monoclinic hafnium(IV) oxide, Mg_Hf-Sc_Hf complex, in its lowest form at each charge
functional: HSE06
remark: the pair may not be bound; not checked against measurements
hydrostatic strain-induced shift in formation energy for charge state q = -3 at ΔV/V = -1.5%, with E_F at the valence band maximum: 89 meV
hydrostatic strain-induced shift in formation energy for charge state q = -3 at ΔV/V = +1.5%, with E_F at the valence band maximum: -47 meV
ΔE_form (-2% biaxial strain, (001) plane, q = -3, E_F at VBM): 280 meV
ΔE_form (+2% biaxial strain, (001) plane, q = -3, E_F at VBM): -214 meV
formation energy change ΔE_form at the VBM for defect charge -3 (uniaxial stress ∥ [100], -1% strain): 135 meV
formation energy change ΔE_form at the VBM for defect charge -3 (uniaxial stress ∥ [100], +1% strain): -131 meV

cubic diamond (carbon), B_C-C_i complex, in its lowest form at each charge
functional: HSE06
hydrostatic strain-induced shift in formation energy for charge state q = +1 at ΔV/V = -1.5%, with E_F at the valence band maximum: 482 meV
hydrostatic strain-induced shift in formation energy for charge state q = +1 at ΔV/V = +1.5%, with E_F at the valence band maximum: -471 meV
strain-induced change in formation energy of the defect in charge state +1 with the Fermi level at the valence band maximum, most favourable orientation, (001) biaxial strain of -2%: 810 meV
strain-induced change in formation energy of the defect in charge state +1 with the Fermi level at the valence band maximum, most favourable orientation, (001) biaxial strain of +2%: -1086 meV
strain-induced shift in formation energy for the lowest-energy defect orientation, uniaxial stress along [110], -1% strain, q = +1, E_F = E_VBM: 162 meV
strain-induced shift in formation energy for the lowest-energy defect orientation, uniaxial stress along [110], +1% strain, q = +1, E_F = E_VBM: -292 meV

rhombohedral lanthanum aluminium oxide, Mg_Al-V_O complex, in its lowest form at each charge
functional: HSE06
remark: rough, as the host's stress is far from linear; the supercell may bias an open shell's anisotropy; not checked against measurements
change in defect formation energy at -1.5% volumetric strain under hydrostatic deformation, charge state 0: 85 meV
change in defect formation energy at +1.5% volumetric strain under hydrostatic deformation, charge state 0: -92 meV
formation enthalpy change of the defect in charge state 0 with +2% equibiaxial strain in the (001) plane: -241 meV
strain-induced shift in formation energy for the lowest-energy defect orientation, uniaxial stress along [100], -1% strain, q = 0: -1 meV
strain-induced shift in formation energy for the lowest-energy defect orientation, uniaxial stress along [100], +1% strain, q = 0: -52 meV

4H-carborundum, S_C-V_Si complex, in its lowest form at each charge
functional: HSE06
remark: the spin is unsure; not checked against measurements
hydrostatic strain-induced shift in formation energy for charge state q = +1 at ΔV/V = -1.5%, with E_F at the valence band maximum: 176 meV
hydrostatic strain-induced shift in formation energy for charge state q = +1 at ΔV/V = +1.5%, with E_F at the valence band maximum: -185 meV
ΔE_form (-2% biaxial strain, (001) plane, q = +1, E_F at VBM): 415 meV
ΔE_form (+2% biaxial strain, (001) plane, q = +1, E_F at VBM): -353 meV
strain-induced shift in formation energy for the lowest-energy defect orientation, uniaxial stress along [100], -1% strain, q = +1, E_F = E_VBM: 124 meV
strain-induced shift in formation energy for the lowest-energy defect orientation, uniaxial stress along [100], +1% strain, q = +1, E_F = E_VBM: -77 meV

HfZrO4 (hafnium zirconate) (Pc), C_O-Ga_Hf complex, an ordered alloy, in its lowest form at each charge
functional: HSE06
remark: not checked against measurements
hydrostatic strain-induced shift in formation energy for charge state q = -3 at ΔV/V = -1.5%, with E_F at the valence band maximum: 206 meV
hydrostatic strain-induced shift in formation energy for charge state q = -3 at ΔV/V = +1.5%, with E_F at the valence band maximum: -193 meV
ΔE_form (-2% biaxial strain, (001) plane, q = -3, E_F at VBM): 219 meV
ΔE_form (+2% biaxial strain, (001) plane, q = -3, E_F at VBM): -285 meV
formation energy change ΔE_form at the VBM for defect charge -3 (uniaxial stress ∥ [100], -1% strain): -35 meV
formation energy change ΔE_form at the VBM for defect charge -3 (uniaxial stress ∥ [100], +1% strain): 28 meV

β-gallium sesquioxide, Li_Ga-Si_Ga complex, in its lowest form at each charge
functional: HSE06
remark: the supercell may bias an open shell's anisotropy; not checked against measurements
hydrostatic strain-induced shift in formation energy for charge state q = +1 at ΔV/V = -1.5%, with E_F at the valence band maximum: -43 meV
hydrostatic strain-induced shift in formation energy for charge state q = +1 at ΔV/V = +1.5%, with E_F at the valence band maximum: 32 meV
ΔE_form (-2% biaxial strain, (001) plane, q = +1, E_F at VBM): -18 meV
ΔE_form (+2% biaxial strain, (001) plane, q = +1, E_F at VBM): 38 meV
formation energy change ΔE_form at the VBM for defect charge +1 (uniaxial stress ∥ [100], -1% strain): 20 meV
formation energy change ΔE_form at the VBM for defect charge +1 (uniaxial stress ∥ [100], +1% strain): -21 meV

alpha-aluminum(III) oxide, Mg_Al-Y_Al complex, in its lowest form at each charge
functional: HSE06
remark: the supercell may bias an open shell's anisotropy; not checked against measurements
change in defect formation energy at -1.5% volumetric strain under hydrostatic deformation, charge state 0: 412 meV
change in defect formation energy at +1.5% volumetric strain under hydrostatic deformation, charge state 0: -408 meV
formation enthalpy change of the defect in charge state 0 with -2% equibiaxial strain in the (001) plane: 1020 meV
formation enthalpy change of the defect in charge state 0 with +2% equibiaxial strain in the (001) plane: -1029 meV
strain-induced shift in formation energy for the lowest-energy defect orientation, uniaxial stress along [100], -1% strain, q = 0: 146 meV
strain-induced shift in formation energy for the lowest-energy defect orientation, uniaxial stress along [100], +1% strain, q = 0: -217 meV

bromellite (beryllium monoxide), Li_Be-H_i complex, in its lowest form at each charge
functional: HSE06
remark: not checked against measurements
hydrostatic strain-induced shift in formation energy for charge state q = +1 at ΔV/V = -1.5%, with E_F at the valence band maximum: 148 meV
hydrostatic strain-induced shift in formation energy for charge state q = +1 at ΔV/V = +1.5%, with E_F at the valence band maximum: -152 meV
ΔE_form (-2% biaxial strain, (001) plane, q = +1, E_F at VBM): 265 meV
ΔE_form (+2% biaxial strain, (001) plane, q = +1, E_F at VBM): -237 meV
strain-induced shift in formation energy for the lowest-energy defect orientation, uniaxial stress along [100], -1% strain, q = +1, E_F = E_VBM: 42 meV
strain-induced shift in formation energy for the lowest-energy defect orientation, uniaxial stress along [100], +1% strain, q = +1, E_F = E_VBM: -45 meV

cubic yttrium sesquioxide, Al_Y-Si_Y complex, in its lowest form at each charge
functional: HSE06
remark: not checked against measurements
hydrostatic strain-induced shift in formation energy for charge state q = +1 at ΔV/V = -1.5%, with E_F at the valence band maximum: -364 meV
hydrostatic strain-induced shift in formation energy for charge state q = +1 at ΔV/V = +1.5%, with E_F at the valence band maximum: 335 meV
strain-induced change in formation energy of the defect in charge state +1 with the Fermi level at the valence band maximum, most favourable orientation, (001) biaxial strain of -2%: -696 meV
strain-induced change in formation energy of the defect in charge state +1 with the Fermi level at the valence band maximum, most favourable orientation, (001) biaxial strain of +2%: 366 meV
strain-induced shift in formation energy for the lowest-energy defect orientation, uniaxial stress along [110], -1% strain, q = +1, E_F = E_VBM: -184 meV
strain-induced shift in formation energy for the lowest-energy defect orientation, uniaxial stress along [110], +1% strain, q = +1, E_F = E_VBM: 26 meV

CuAu-I ordered InGaAs2 (P-4m2), S on As's site next to interstitial H, an ordered alloy, in its lowest form at each charge
functional: HSE06
remark: the pair may not be bound; not checked against measurements
hydrostatic strain-induced shift in formation energy for charge state q = +2 at ΔV/V = -1.5%, with E_F at the valence band maximum: 91 meV
hydrostatic strain-induced shift in formation energy for charge state q = +2 at ΔV/V = +1.5%, with E_F at the valence band maximum: -89 meV
ΔE_form (-2% biaxial strain, (001) plane, q = +2, E_F at VBM): 290 meV
ΔE_form (+2% biaxial strain, (001) plane, q = +2, E_F at VBM): -221 meV
change in defect formation energy at -1% strain under uniaxial stress along [100] of the tetragonal cell for charge state +2, most favorable orientation, Fermi level at the VBM: 124 meV
change in defect formation energy at +1% strain under uniaxial stress along [100] of the tetragonal cell for charge state +2, most favorable orientation, Fermi level at the VBM: -28 meV

wurtzite GaN (P63mc), B on Ga's site next to Zn on Ga's site, in its lowest form at each charge
functional: HSE06
remark: not checked against measurements
hydrostatic strain-induced shift in formation energy for charge state q = -1 at ΔV/V = -1.5%, with E_F at the valence band maximum: -220 meV
hydrostatic strain-induced shift in formation energy for charge state q = -1 at ΔV/V = +1.5%, with E_F at the valence band maximum: 208 meV
ΔE_form (-2% biaxial strain, (001) plane, q = -1, E_F at VBM): -531 meV
ΔE_form (+2% biaxial strain, (001) plane, q = -1, E_F at VBM): 312 meV
strain-induced shift in formation energy for the lowest-energy defect orientation, uniaxial stress along [100], -1% strain, q = -1, E_F = E_VBM: -132 meV
strain-induced shift in formation energy for the lowest-energy defect orientation, uniaxial stress along [100], +1% strain, q = -1, E_F = E_VBM: 32 meV

sphalerite zinc monoselenide, V_Se-H_i complex, in its lowest form at each charge
functional: HSE06
remark: not checked against measurements
hydrostatic strain-induced shift in formation energy for charge state q = +1 at ΔV/V = -1.5%, with E_F at the valence band maximum: 7 meV
hydrostatic strain-induced shift in formation energy for charge state q = +1 at ΔV/V = +1.5%, with E_F at the valence band maximum: -15 meV
strain-induced change in formation energy of the defect in charge state +1 with the Fermi level at the valence band maximum, most favourable orientation, (001) biaxial strain of -2%: -33 meV
strain-induced change in formation energy of the defect in charge state +1 with the Fermi level at the valence band maximum, most favourable orientation, (001) biaxial strain of +2%: 28 meV
strain-induced shift in formation energy for the lowest-energy defect orientation, uniaxial stress along [110], -1% strain, q = +1, E_F = E_VBM: -11 meV
strain-induced shift in formation energy for the lowest-energy defect orientation, uniaxial stress along [110], +1% strain, q = +1, E_F = E_VBM: 3 meV

MgO (Fm-3m), F on O's site next to Ti on Mg's site, in its lowest form at each charge
functional: HSE06
remark: the supercell may bias an open shell's anisotropy; not checked against measurements
change in defect formation energy at -1.5% volumetric strain under hydrostatic deformation, charge state 0: 119 meV
change in defect formation energy at +1.5% volumetric strain under hydrostatic deformation, charge state 0: -131 meV
formation energy relative to the unstrained crystal at -2% biaxial strain in the (001) plane, most stable orientation, defect charge 0: 194 meV
formation energy relative to the unstrained crystal at +2% biaxial strain in the (001) plane, most stable orientation, defect charge 0: -327 meV
strain-induced shift in formation energy for the lowest-energy defect orientation, uniaxial stress along [110], -1% strain, q = 0: 18 meV
strain-induced shift in formation energy for the lowest-energy defect orientation, uniaxial stress along [110], +1% strain, q = 0: -93 meV

monoclinic zirconium(IV) oxide (P21/c), Nb_Zr-H_i complex, in its lowest form at each charge
functional: HSE06
remark: not checked against measurements
change in defect formation energy at -1.5% volumetric strain under hydrostatic deformation, charge state 0: -49 meV
change in defect formation energy at +1.5% volumetric strain under hydrostatic deformation, charge state 0: 51 meV
formation enthalpy change of the defect in charge state 0 with -2% equibiaxial strain in the (001) plane: 70 meV
formation enthalpy change of the defect in charge state 0 with +2% equibiaxial strain in the (001) plane: -33 meV
ΔE^f (q = 0, σ ∥ [100], ε = -1%): -10 meV
ΔE^f (q = 0, σ ∥ [100], ε = +1%): 9 meV

zinc-blende indium monophosphide, P_In-Si_In complex, in its lowest form at each charge
functional: HSE06
remark: the pair may not be bound
hydrostatic strain-induced shift in formation energy for charge state q = +3 at ΔV/V = -1.5%, with E_F at the valence band maximum: -166 meV
hydrostatic strain-induced shift in formation energy for charge state q = +3 at ΔV/V = +1.5%, with E_F at the valence band maximum: 156 meV
strain-induced change in formation energy of the defect in charge state +3 with the Fermi level at the valence band maximum, most favourable orientation, (001) biaxial strain of -2%: -31 meV
strain-induced change in formation energy of the defect in charge state +3 with the Fermi level at the valence band maximum, most favourable orientation, (001) biaxial strain of +2%: 547 meV
strain-induced shift in formation energy for the lowest-energy defect orientation, uniaxial stress along [110], -1% strain, q = +3, E_F = E_VBM: 90 meV
strain-induced shift in formation energy for the lowest-energy defect orientation, uniaxial stress along [110], +1% strain, q = +3, E_F = E_VBM: 140 meV

hexagonal lanthanum sesquioxide (P-3m1), Hf_La-Sr_La complex, in its lowest form at each charge
functional: HSE06
remark: the supercell may bias an open shell's anisotropy; unreliable, as a carrier is only weakly bound; not checked against measurements
hydrostatic strain-induced shift in formation energy for charge state q = -1 at ΔV/V = -1.5%, with E_F at the valence band maximum: 30 meV
hydrostatic strain-induced shift in formation energy for charge state q = -1 at ΔV/V = +1.5%, with E_F at the valence band maximum: -58 meV
ΔE_form (-2% biaxial strain, (001) plane, q = -1, E_F at VBM): -210 meV
ΔE_form (+2% biaxial strain, (001) plane, q = -1, E_F at VBM): -57 meV
strain-induced shift in formation energy for the lowest-energy defect orientation, uniaxial stress along [100], -1% strain, q = -1, E_F = E_VBM: -54 meV
strain-induced shift in formation energy for the lowest-energy defect orientation, uniaxial stress along [100], +1% strain, q = -1, E_F = E_VBM: -19 meV

diamond cubic elemental silicon, S_Si-O_i complex, in its lowest form at each charge
functional: HSE06
change in defect formation energy at -1.5% volumetric strain under hydrostatic deformation, charge state 0: 35 meV
change in defect formation energy at +1.5% volumetric strain under hydrostatic deformation, charge state 0: -37 meV
formation energy relative to the unstrained crystal at -2% biaxial strain in the (001) plane, most stable orientation, defect charge 0: -313 meV
formation energy relative to the unstrained crystal at +2% biaxial strain in the (001) plane, most stable orientation, defect charge 0: -243 meV
strain-induced shift in formation energy for the lowest-energy defect orientation, uniaxial stress along [110], -1% strain, q = 0: -118 meV
strain-induced shift in formation energy for the lowest-energy defect orientation, uniaxial stress along [110], +1% strain, q = 0: -87 meV

Si2N2O (disilicon dinitride oxide) (Cmc21), B_Si-O_N complex, in its lowest form at each charge
functional: HSE06
remark: not checked against measurements
change in defect formation energy at -1.5% volumetric strain under hydrostatic deformation, charge state 0: -87 meV
change in defect formation energy at +1.5% volumetric strain under hydrostatic deformation, charge state 0: 86 meV
formation enthalpy change of the defect in charge state 0 with -2% equibiaxial strain in the (001) plane: -153 meV
formation enthalpy change of the defect in charge state 0 with +2% equibiaxial strain in the (001) plane: 124 meV
ΔE^f (q = 0, σ ∥ [100], ε = -1%): -42 meV
ΔE^f (q = 0, σ ∥ [100], ε = +1%): 37 meV

low quartz (silicon(IV) oxide), F_O-Mg_Si complex, in its lowest form at each charge
functional: HSE06
remark: not checked against measurements
hydrostatic strain-induced shift in formation energy for charge state q = -1 at ΔV/V = -1.5%, with E_F at the valence band maximum: 58 meV
hydrostatic strain-induced shift in formation energy for charge state q = -1 at ΔV/V = +1.5%, with E_F at the valence band maximum: -60 meV
ΔE_form (-2% biaxial strain, (001) plane, q = -1, E_F at VBM): 167 meV
ΔE_form (+2% biaxial strain, (001) plane, q = -1, E_F at VBM): -196 meV
strain-induced shift in formation energy for the lowest-energy defect orientation, uniaxial stress along [100], -1% strain, q = -1, E_F = E_VBM: 4 meV
strain-induced shift in formation energy for the lowest-energy defect orientation, uniaxial stress along [100], +1% strain, q = -1, E_F = E_VBM: -76 meV

wurtzite aluminium nitride (P63mc), S_N-Ti_Al complex, in its lowest form at each charge
functional: HSE06
remark: not checked against measurements
hydrostatic strain-induced shift in formation energy for charge state q = +1 at ΔV/V = -1.5%, with E_F at the valence band maximum: 317 meV
hydrostatic strain-induced shift in formation energy for charge state q = +1 at ΔV/V = +1.5%, with E_F at the valence band maximum: -308 meV
ΔE_form (-2% biaxial strain, (001) plane, q = +1, E_F at VBM): 609 meV
ΔE_form (+2% biaxial strain, (001) plane, q = +1, E_F at VBM): -570 meV
strain-induced shift in formation energy for the lowest-energy defect orientation, uniaxial stress along [100], -1% strain, q = +1, E_F = E_VBM: 87 meV
strain-induced shift in formation energy for the lowest-energy defect orientation, uniaxial stress along [100], +1% strain, q = +1, E_F = E_VBM: -115 meV

zinc-blende gallium monoarsenide (F-43m), Cu_Ga-Ga_As complex, in its lowest form at each charge
functional: HSE06
remark: the spin is unsure
change in defect formation energy at -1.5% volumetric strain under hydrostatic deformation, charge state 0: 22 meV
change in defect formation energy at +1.5% volumetric strain under hydrostatic deformation, charge state 0: -30 meV
formation energy relative to the unstrained crystal at +2% biaxial strain in the (001) plane, most stable orientation, defect charge 0: -112 meV
strain-induced shift in formation energy for the lowest-energy defect orientation, uniaxial stress along [110], -1% strain, q = 0: -51 meV
strain-induced shift in formation energy for the lowest-energy defect orientation, uniaxial stress along [110], +1% strain, q = 0: -82 meV

CaF2 (Fm-3m), vacancy of F next to a vacancy of F, in its lowest form at each charge
functional: HSE06
remark: a doubtful electronic state; not checked against measurements
change in defect formation energy at -1.5% volumetric strain under hydrostatic deformation, charge state 0: 19 meV
change in defect formation energy at +1.5% volumetric strain under hydrostatic deformation, charge state 0: -24 meV
formation energy relative to the unstrained crystal at -2% biaxial strain in the (001) plane, most stable orientation, defect charge 0: -5 meV
formation energy relative to the unstrained crystal at +2% biaxial strain in the (001) plane, most stable orientation, defect charge 0: -112 meV
strain-induced shift in formation energy for the lowest-energy defect orientation, uniaxial stress along [110], -1% strain, q = 0: 2 meV
strain-induced shift in formation energy for the lowest-energy defect orientation, uniaxial stress along [110], +1% strain, q = 0: -20 meV

zinc-blende gallium monophosphide (F-43m), O_P-Zn_Ga complex, in its lowest form at each charge
functional: HSE06
remark: not checked against measurements
change in defect formation energy at -1.5% volumetric strain under hydrostatic deformation, charge state 0: -104 meV
change in defect formation energy at +1.5% volumetric strain under hydrostatic deformation, charge state 0: 94 meV
formation energy relative to the unstrained crystal at -2% biaxial strain in the (001) plane, most stable orientation, defect charge 0: -180 meV
formation energy relative to the unstrained crystal at +2% biaxial strain in the (001) plane, most stable orientation, defect charge 0: 125 meV
strain-induced shift in formation energy for the lowest-energy defect orientation, uniaxial stress along [110], -1% strain, q = 0: -66 meV
strain-induced shift in formation energy for the lowest-energy defect orientation, uniaxial stress along [110], +1% strain, q = 0: 5 meV

zinc-blende CdTe (F-43m), Bi on Cd's site, in its lowest form at each charge
functional: HSE06
remark: not checked against measurements
hydrostatic strain-induced shift in formation energy for charge state q = +1 at ΔV/V = -1.5%, with E_F at the valence band maximum: 89 meV
hydrostatic strain-induced shift in formation energy for charge state q = +1 at ΔV/V = +1.5%, with E_F at the valence band maximum: -85 meV
ΔE_form (-2% biaxial strain, (001) plane, q = +1, E_F at VBM): 132 meV
ΔE_form (+2% biaxial strain, (001) plane, q = +1, E_F at VBM): 7 meV
formation energy change ΔE_form at the VBM for defect charge +1 (uniaxial stress ∥ [110], -1% strain): 58 meV
formation energy change ΔE_form at the VBM for defect charge +1 (uniaxial stress ∥ [110], +1% strain): 2 meV

ZrSiO4 (zirconium(IV) silicate) (I41/amd), Al_Si-V_O complex, in its lowest form at each charge
functional: HSE06
remark: the supercell may bias an open shell's anisotropy; not checked against measurements
change in defect formation energy at -1.5% volumetric strain under hydrostatic deformation, charge state 0: 30 meV
change in defect formation energy at +1.5% volumetric strain under hydrostatic deformation, charge state 0: -41 meV
formation enthalpy change of the defect in charge state 0 with -2% equibiaxial strain in the (001) plane: -38 meV
formation enthalpy change of the defect in charge state 0 with +2% equibiaxial strain in the (001) plane: -10 meV
strain-induced shift in formation energy for the lowest-energy defect orientation, uniaxial stress along [100], -1% strain, q = 0: -11 meV
strain-induced shift in formation energy for the lowest-energy defect orientation, uniaxial stress along [100], +1% strain, q = 0: -11 meV

cubic gallium(III) antimonide, Be_Ga-Te_Sb complex, in its lowest form at each charge
functional: HSE06
remark: not checked against measurements
change in defect formation energy at -1.5% volumetric strain under hydrostatic deformation, charge state 0: -65 meV
change in defect formation energy at +1.5% volumetric strain under hydrostatic deformation, charge state 0: 61 meV
formation energy relative to the unstrained crystal at -2% biaxial strain in the (001) plane, most stable orientation, defect charge 0: -105 meV
formation energy relative to the unstrained crystal at +2% biaxial strain in the (001) plane, most stable orientation, defect charge 0: 90 meV
strain-induced shift in formation energy for the lowest-energy defect orientation, uniaxial stress along [110], -1% strain, q = 0: -24 meV
strain-induced shift in formation energy for the lowest-energy defect orientation, uniaxial stress along [110], +1% strain, q = 0: 22 meV

rock-salt TiC (Fm-3m), Nb on Ti's site
functional: PBEsol
remark: not checked against measurements
hydrostatic strain-induced shift in formation energy at ΔV/V = -1.5%: 64 meV
hydrostatic strain-induced shift in formation energy at ΔV/V = +1.5%: -60 meV
ΔE_f at -2% biaxial strain in the (001) plane: 152 meV
ΔE_f at +2% biaxial strain in the (001) plane: -106 meV
change in defect formation energy at -1% strain under uniaxial stress along [100]: 29 meV
change in defect formation energy at +1% strain under uniaxial stress along [100]: -24 meV

B4 zinc monoxide, In_Zn-V_Zn complex, in its lowest form at each charge
functional: HSE06
remark: not checked against measurements
change in defect formation energy at -1.5% volumetric strain under hydrostatic deformation, charge state 0: 95 meV
change in defect formation energy at +1.5% volumetric strain under hydrostatic deformation, charge state 0: -116 meV
formation enthalpy change of the defect in charge state 0 with -2% equibiaxial strain in the (001) plane: 203 meV
formation enthalpy change of the defect in charge state 0 with +2% equibiaxial strain in the (001) plane: -327 meV
strain-induced shift in formation energy for the lowest-energy defect orientation, uniaxial stress along [100], -1% strain, q = 0: 29 meV
strain-induced shift in formation energy for the lowest-energy defect orientation, uniaxial stress along [100], +1% strain, q = 0: -44 meV

Cu2O (Pn-3m), Na on Cu's site next to Zn on Cu's site, in its lowest form at each charge
functional: HSE06
remark: not checked against measurements
hydrostatic strain-induced shift in formation energy for charge state q = -1 at ΔV/V = -1.5%, with E_F at the valence band maximum: 72 meV
hydrostatic strain-induced shift in formation energy for charge state q = -1 at ΔV/V = +1.5%, with E_F at the valence band maximum: -98 meV
strain-induced change in formation energy of the defect in charge state -1 with the Fermi level at the valence band maximum, most favourable orientation, (001) biaxial strain of -2%: -41 meV
strain-induced change in formation energy of the defect in charge state -1 with the Fermi level at the valence band maximum, most favourable orientation, (001) biaxial strain of +2%: -169 meV
strain-induced shift in formation energy for the lowest-energy defect orientation, uniaxial stress along [110], -1% strain, q = -1, E_F = E_VBM: -26 meV
strain-induced shift in formation energy for the lowest-energy defect orientation, uniaxial stress along [110], +1% strain, q = -1, E_F = E_VBM: -40 meV

cubic boron monoarsenide, As_B-V_B complex, in its lowest form at each charge
functional: HSE06
remark: the spin is unsure; not checked against measurements
hydrostatic strain-induced shift in formation energy for charge state q = +1 at ΔV/V = -1.5%, with E_F at the valence band maximum: 191 meV
hydrostatic strain-induced shift in formation energy for charge state q = +1 at ΔV/V = +1.5%, with E_F at the valence band maximum: -196 meV
strain-induced change in formation energy of the defect in charge state +1 with the Fermi level at the valence band maximum, most favourable orientation, (001) biaxial strain of -2%: 250 meV
strain-induced change in formation energy of the defect in charge state +1 with the Fermi level at the valence band maximum, most favourable orientation, (001) biaxial strain of +2%: -316 meV
strain-induced shift in formation energy for the lowest-energy defect orientation, uniaxial stress along [110], -1% strain, q = +1, E_F = E_VBM: 118 meV
strain-induced shift in formation energy for the lowest-energy defect orientation, uniaxial stress along [110], +1% strain, q = +1, E_F = E_VBM: -87 meV

rock-salt TaC (Fm-3m), P on Ta's site
functional: PBEsol
remark: not checked against measurements
hydrostatic strain-induced shift in formation energy at ΔV/V = -1.5%: -110 meV
hydrostatic strain-induced shift in formation energy at ΔV/V = +1.5%: 97 meV
ΔE_f at -2% biaxial strain in the (001) plane: -312 meV
ΔE_f at +2% biaxial strain in the (001) plane: 177 meV
change in defect formation energy at -1% strain under uniaxial stress along [100]: -57 meV
change in defect formation energy at +1% strain under uniaxial stress along [100]: 42 meV

rutile tin(IV) oxide (P42/mnm), Mo_Sn center, in its lowest form at each charge
functional: HSE06
remark: the supercell may bias an open shell's anisotropy; not checked against measurements
change in defect formation energy at -1.5% volumetric strain under hydrostatic deformation, charge state 0: -37 meV
change in defect formation energy at +1.5% volumetric strain under hydrostatic deformation, charge state 0: 37 meV
formation enthalpy change of the defect in charge state 0 with -2% equibiaxial strain in the (001) plane: -84 meV
formation enthalpy change of the defect in charge state 0 with +2% equibiaxial strain in the (001) plane: 83 meV
ΔE^f (q = 0, σ ∥ [100], ε = -1%): -9 meV
ΔE^f (q = 0, σ ∥ [100], ε = +1%): 9 meV